DFT results

Calculations on a freestanding (111)-oriented Hf0.5Zr0.5O2 thin film 8 cation layers thick, cut from the ferroelectric orthorhombic Pca2_1 phase (polarization along the c axis, alternating Hf/Zr layers, coverage of 4 H2O per 45 Å² on each surface) with r2SCAN+rVV10 (remark: not checked against measurements) yield a mean bond distance from O to its 3 nearest-neighbor cations at the surface the polarization points toward of 2.11 Å, a mean net Bader charge of O coordinated to 3 metal atoms at the positive polar face of -1.32 e, a mean bond distance from O to its 4 nearest-neighbor cations at the surface the polarization points toward of 2.19 Å, a mean net Bader charge of O coordinated to 4 metal atoms at the positive polar face of -1.34 e, a mean bond length ⟨d⟩ between OH and its 1 cation neighbour on the face with positive bound charge of 2.14 Å and an average Bader charge q_B of OH attached to 1 cation on the positively polarised face of -0.71 e. With r2SCAN+rVV10, we obtain for a freestanding (011)-oriented ZrO2 thin film 4 cation layers thick, cut from the ferroelectric orthorhombic Pca2_1 phase (polar axis [001], no adsorbates, faces labeled by the initial (as-cut) polarization direction) (remark: not checked against measurements; the film left that phase as it relaxed, and what it became depends on the search) a mean bond distance from O to its 3 nearest-neighbor cations at the surface the polarization points away from of 2.15 Å and a mean Bader charge on O atoms coordinated to 3 cations on the negatively poled surface of -1.31 e. With r2SCAN+rVV10, we obtain for a freestanding (011)-oriented HfO2 thin film 8 cation layers thick, cut from the ferroelectric orthorhombic Pca2_1 phase (P ∥ c, 5 H2O(ads) per face, 37 Å² cell) (remark: not checked against measurements) a mean bond distance from O to its 3 nearest-neighbor cations at the surface the polarization points away from of 2.06 Å, a mean Bader charge on O atoms coordinated to 3 cations on the negatively poled surface of -1.28 e, a mean M–(μ_1-OH) distance on the P− side of 2.06 Å, a mean atoms-in-molecules (AIM) charge of OH linked to 1 cation on the negatively poled face of -0.66 e, a mean metal–OH distance for OH bonded to 2 metal atoms at the negative polar face of 2.15 Å and an average QTAIM charge of OH with 2 cation neighbors at the surface with negative polarization charge of -0.70 e. Calculations on a free-standing (110) film of 10 cation layers cut from zinc blende (F-43m) AlN (Miller indices referred to a 4.4 × 4.4 × 4.4 Å cell, 2×2 surface cell, 3 H2O adsorbed per 54 Å² cell on each surface) with r2SCAN+rVV10 (remark: not checked against measurements) yield a ⟨M–O⟩ bond length of 3-coordinated surface O atoms of 1.81 Å and an average net atomic charge (Bader) of surface oxygen with 3 cation neighbors of -1.69 e.